Au₇Pd₄ [P1̄, #2]; DFT (r2SCAN); ωp 6.00 eV; r.m.s. Fermi speed 8.93 ×10⁵ m/s; product of electrical resistivity ρ and carrier mean free path λ 12.7 ×10⁻¹⁶ Ω m²; lowest plasma frequency ωp 5.50 eV; largest intraband plasma frequency 6.45 eV; resistivity × MFP along the best axis 11.3 ×10⁻¹⁶ Ω m²
ZnCu₂Nb [P4/mmm, #123]; DFT (r2SCAN); ωp 7.32 eV; r.m.s. Fermi speed 6.83 ×10⁵ m/s; product of electrical resistivity ρ and carrier mean free path λ 6.76 ×10⁻¹⁶ Ω m²; lowest plasma frequency ωp 5.47 eV; largest intraband plasma frequency 8.10 eV; resistivity × MFP along the best axis 5.62 ×10⁻¹⁶ Ω m²
SnAu₂Sr₅ [I4/mcm, #140]; DFT (r2SCAN); ωp 1.83 eV; r.m.s. Fermi speed 2.67 ×10⁵ m/s; product of electrical resistivity ρ and carrier mean free path λ 42.6 ×10⁻¹⁶ Ω m²; lowest plasma frequency ωp 1.75 eV; largest intraband plasma frequency 1.87 eV; resistivity × MFP along the best axis 41.6 ×10⁻¹⁶ Ω m²
Bi₃AgPt₄Ba₂ [P4̄m2, #115]; r²SCAN+rVV10; ωp 3.91 eV; r.m.s. Fermi speed 5.66 ×10⁵ m/s; product of electrical resistivity ρ and carrier mean free path λ 19.0 ×10⁻¹⁶ Ω m²; lowest plasma frequency ωp 3.10 eV; largest intraband plasma frequency 4.26 eV; resistivity × MFP along the best axis 16.2 ×10⁻¹⁶ Ω m²
ZnAg₂Ba [R3̄m, #166]; DFT (r2SCAN); ωp 5.00 eV; r.m.s. Fermi speed 7.14 ×10⁵ m/s; product of electrical resistivity ρ and carrier mean free path λ 15.7 ×10⁻¹⁶ Ω m²; lowest plasma frequency ωp 3.04 eV; largest intraband plasma frequency 5.73 eV; resistivity × MFP along the best axis 12.7 ×10⁻¹⁶ Ω m²
Ir₃Rh₁₂Ni [P4/mmm, #123]; DFT (r2SCAN); ωp 6.61 eV; r.m.s. Fermi speed 4.53 ×10⁵ m/s; product of electrical resistivity ρ and carrier mean free path λ 5.50 ×10⁻¹⁶ Ω m²; lowest plasma frequency ωp 5.76 eV; largest intraband plasma frequency 6.99 eV; resistivity × MFP along the best axis 4.98 ×10⁻¹⁶ Ω m²
BaSrZnGa [R3m]; r²SCAN+rVV10; ωp 2.20 eV; r.m.s. Fermi speed 3.55 ×10⁵ m/s; product of electrical resistivity ρ and carrier mean free path λ 40.9 ×10⁻¹⁶ Ω m²; lowest plasma frequency ωp 1.55 eV; largest intraband plasma frequency 2.45 eV; resistivity × MFP along the best axis 33.9 ×10⁻¹⁶ Ω m²
La2Pt4AgGe3 [P-4m2]; DFT (r2SCAN); ωp 4.19 eV; r.m.s. Fermi speed 5.66 ×10⁵ m/s; product of electrical resistivity ρ and carrier mean free path λ 16.6 ×10⁻¹⁶ Ω m²; lowest plasma frequency ωp 3.04 eV; largest intraband plasma frequency 4.66 eV; resistivity × MFP along the best axis 13.3 ×10⁻¹⁶ Ω m²